Calculated properties

[PBEsol on HSE06 geometries] m-ZrO2, Sc–Ge complex (Sc_Zr–Ge_Zr), charge 0, spin 1/2, about C1 symmetry, nucleus: Zr with 7 O at 2.04 to 2.29 Å, 6.73 Å from the atom with the most spin (remark: a lower, rearranged state exists; the isotropic part lacks core polarization): ⁹¹Zr anisotropic hyperfine coupling constant b (A∥ = a + 2b) = -0.38 MHz
[DD-PBE0 on HSE06 geometries] ordered Hf0.5Zr0.5O2 (Pc, monoclinic), H–Sc complex (H_i–Sc_Hf), polar orthorhombic phase, Hf and Zr in alternate (001) planes, charge -1, spin 1/2, about C1 symmetry, nucleus: Zr with 7 O at 2.04 to 2.29 Å, 3.55 Å from the atom with the most spin (remark: hardly checked against measurements for such a metal; this charge is never the stable one; the orbital term is left out, and may be large; the isotropic part lacks core polarization): ⁹¹Zr anisotropic hyperfine coupling constant b (A∥ = a + 2b) = -0.63 MHz
[HSE06] hexagonal La2O3, Zr–N complex (Zr_La–N_O), charge +3, spin 1/2, on the O site with 4 La at a mean 2.39 Å, about C1 symmetry, nucleus: Zr with 5 O at 2.08 to 2.17 Å and 1 N at 2.25 Å, part of the defect, 2.25 Å from the atom with the most spin (remark: the isotropic part lacks core polarization): ⁹¹Zr anisotropic hyperfine coupling constant b (A∥ = a + 2b) = -1.72 MHz
[PBEsol on HSE06 geometries] monoclinic HfO2 (P21/c), Nb on Hf's site next to Zr on Hf's site, charge -1, spin 1, about C1 symmetry, nucleus: Zr with 7 O at 1.99 to 2.28 Å, part of the defect, 3.92 Å from the atom with the most spin (remark: hardly checked against measurements for such a metal; the isotropic part lacks core polarization): ⁹¹Zr anisotropic hyperfine coupling constant b (A∥ = a + 2b) = 0.77 MHz
[r²SCAN on HSE06 geometries] zircon (ZrSiO4), Y–P complex (Y_Zr–P_Si), charge +1, spin 1/2, about Cs symmetry, nucleus: Zr with 8 O at 2.06 to 2.28 Å, 2.28 Å from the atom with the most spin (remark: the isotropic part lacks core polarization; in a test radical the isotropic part was over 25% off the all-electron value): ⁹¹Zr anisotropic hyperfine coupling constant b (A∥ = a + 2b) = 0.30 MHz
[r²SCAN on HSE06 geometries] β-Ga2O3 (C2/m), Ca on Ga's site next to Zr on Ga's site, charge +1, spin 1/2, on the Ga site with 6 O at a mean 2.00 Å and the Ga site with 6 O at a mean 2.00 Å, about C1 symmetry, nucleus: Zr with 6 O at 1.96 to 2.18 Å, part of the defect, 5.15 Å from the atom with the most spin (remark: the isotropic part lacks core polarization; in a test radical the isotropic part was over 25% off the all-electron value): ⁹¹Zr anisotropic hyperfine coupling constant b (A∥ = a + 2b) = -0.04 MHz
[PBEsol on HSE06 geometries] MgO, Zr dopant on a Mg site, charge +1, spin 1/2, about D4h symmetry, nucleus: Zr with 6 O at 2.10 to 2.18 Å, part of the defect and with the most spin (remark: hardly checked against measurements for such a metal; the orbital term is left out, and may be large; the isotropic part lacks core polarization): ⁹¹Zr anisotropic hyperfine coupling constant b (A∥ = a + 2b) = 25.2 MHz